{"formula": "α-cristobalite SiO2(101) with 4.9 single silanols per nm²", "case": "band of the Si-O stretch of OH bonded to Si (mixed with the motion of the slab's own bonds; the higher in wavenumber of 2 such; 2 modes per cell) at the reacting site after the step O-SiMe3* + AlMe3 → O-AlMe2* + SiMe4 (earlier: SiMe3(NMe2) binds at O-H and loses NMe2 as HNMe2), 1.6 nm² cell", "xc": "rev-vdW-DF2", "remark": "such values missed their lab check in r2SCAN+rVV10; the product may have lower forms", "intensity-weighted band center in the harmonic approximation [1/cm]": 951}
{"formula": "Si(110) covered with hydrogen except at the reacting site", "case": "band of the rock of GeH3 bonded to Si (mixed with the motion of the slab's own bonds; 4 modes per cell) at the reacting site after the step Ge2H6(g) → GeH3* + GeH3* (at two top atoms that face each other across a trough (bare Si and bare Si)), in-plane cell area of 1.3 nm²", "xc": "DFT-PBEsol", "remark": "the product may have lower forms; less sure, as it couples to atoms that were held", "intensity-weighted band center in the harmonic approximation [1/cm]": 455}
{"formula": "β-Si3N4(0001) with 6.0 NH2 and 6.0 NH per nm²", "case": "band of the antisymmetric N-C stretch of CH3 bonded to N (one mode per cell) at the reacting site after the step N-H* + SiMe2(NMe2)2 → N-SiMe2(NMe2)* + HNMe2, 1.5 nm² cell", "xc": "DFT-PBEsol", "remark": "such values missed their lab check in r2SCAN+rVV10; the product may have lower forms", "harmonic frequency ω [1/cm]": 1190}
{"formula": "ferroelectric orthorhombic HfO2", "case": "N substituting for O neighboring Ta substituting for Hf, charge 0, at a 4-fold site of O, C1 symmetry, local vibrational mode: the only one", "xc": "DFT-r2SCAN", "remark": "its lab check passed, but had no case like this; may lie within the host's longitudinal optical band", "harmonic frequency ω [1/cm]": 804, "harmonic LVM frequency with one ¹⁶O located 2.49 Å from the defect N replaced by ¹⁸O [1/cm]": 797}